Calculated properties

Ce2RhN3 [Immm] by r2SCAN → DOS at the Fermi level 0.47 per eV per atom
NpIn$_2$Br$_4$Cl$_2$ [C2/m, No. 12] by r2SCAN+rVV10 shifted to the HSE06 gap → refractive index n$_b$ at 589 nm 2.17, refractive index at 589 nm at 28° to the c axis 2.17, index of refraction at 35° to the a-axis for a wavelength of 589 nm 2.26
AgAu3Sn3 [R-3] by r2SCAN → density of states at the Fermi level with spin-orbit coupling 0.33 per eV per atom
sodium rhodium uranium selenide (Na3Rh2USe6) [C2/m] by r2SCAN → enthalpy of formation -1.08 eV atom⁻¹
cubic perovskite VBaO$_3$ by r2SCAN+U → Fermi-level DOS projected onto Ba 5d orbitals (per eV per Ba atom) 0.029, Fermi-level DOS projected onto V 3d orbitals (per eV per V atom) 1.04, Fermi-level DOS projected onto O 2p orbitals (per eV per O atom) 0.13
Y3Ru2 [I4/mmm] by r2SCAN+rVV10 → shear modulus 36.7 GPa, E 95.3 GPa, ν 0.30, density 6.93 g/cc, hydrostatic bulk modulus 75.3 GPa, universal anisotropy 0.92
MoSnCrO$_6$ [P4$_2$nm, No. 102] by r2SCAN+U → effective DOS N$_v$ (T = 300 K) 2.9e+20 cm⁻³, energy offset ΔE to the next same-spin valence band 0.00 eV, energy separation between the spin-up and spin-down valence-band maxima 0.82 eV
PtDySi [Pnma, No. 62] by r2SCAN → density of states at the Fermi level with spin-orbit coupling 0.42 per eV per atom
MnCrCaC$_2$ [I$\bar{4}$m2, No. 119] by r2SCAN → enthalpy of formation -0.06 eV atom⁻¹
eta-Ta2N3 [Pnma] by r2SCAN → interband part of Im ε(ω) at a photon energy of 3 eV 10, interband part of Im ε(ω) at a photon energy of 5 eV 8.2
Cr$_5$GeB$_2$ [I4/mcm, No. 140] by r2SCAN → ρλ along the worst axis 72.2 ×10⁻¹⁶ Ω m²
SrGeV2O8 [P-3] by r2SCAN → shear modulus 34.7 GPa, E 79.5 GPa, ν 0.15, density 3.98 g/cc, hydrostatic bulk modulus 31.5 GPa, universal anisotropy 1.6
In$_3$CuAs$_2$Se$_2$ [P$\bar{4}$m2, No. 115] by r2SCAN+rVV10 → electric field gradient V$_{zz}$ at Cu 0.40 ×10²¹ V/m², η of the EFG at Cu 0.00, magnitude of the Cu quadrupole coupling constant 2.10 MHz, highest pure quadrupole resonance frequency of copper 1.05 MHz, electric field gradient V$_{zz}$ at As 1.44 ×10²¹ V/m², η of the EFG at As 0.20
Al$_5$Ir$_6$Mg [Immm, No. 71] by r2SCAN → enthalpy of formation -0.99 eV atom⁻¹
Fe$_8$Mn$_3$Si$_5$ [Pm$\bar{3}$m, No. 221] by r2SCAN → enthalpy of formation -0.21 eV atom⁻¹
C$_{18}$H$_{24}$F$_{12}$N$_8$NiP$_2$ [P$\bar{1}$, No. 2] by r2SCAN+rVV10 → enthalpy of formation -0.69 eV atom⁻¹
GaNiLa [C2/m, No. 12] by r2SCAN → bulk elastic modulus 66 GPa
UCuBa$_2$O$_6$ [I4/mmm, No. 139] by r2SCAN+U → mean atomic volume 14.9 Å³/atom
LaIn3S6 [P21/m] by r2SCAN → shear modulus 27.9 GPa, E 73.7 GPa, ν 0.32, density 4.96 g/cc, hydrostatic bulk modulus 66.2 GPa, universal anisotropy 0.41 [expt.: LaIn3S6 (orthorhombic, Pbam): density 4.1 g/cm³ (directly measured density)]
In5Sn4Bi [P4/mmm] by r2SCAN → density of states at the Fermi level with spin-orbit coupling 0.49 per eV per atom
KScS$_2$O$_8$ [P$\bar{3}$m1, No. 164] by HSE06 → calculated band gap E$_g$ 6.12 eV
IrMgB [P6$_2$22, No. 180] by r2SCAN → average Bader volume per Mg atom 5.4 Å^3, average Bader volume per Ir atom 23.8 Å^3, average Bader volume per B atom 8.6 Å^3
CoBPO4(OH)2 [P3121] by r2SCAN+U → 3p orbital population per P atom (occupied states) 1.1, centroid of the occupied P 3p PDOS (E$_{VBM}$ = 0) -6.18 eV, 2p orbital population per O atom (occupied states) 5.0, centroid of the occupied O 2p PDOS (E$_{VBM}$ = 0) -3.94 eV
SnAl$_2$Zr$_5$ [I4/mcm, No. 140] by r2SCAN → log-log slope of magnetic moment versus volume 5.97, hydrostatic bulk modulus 103 GPa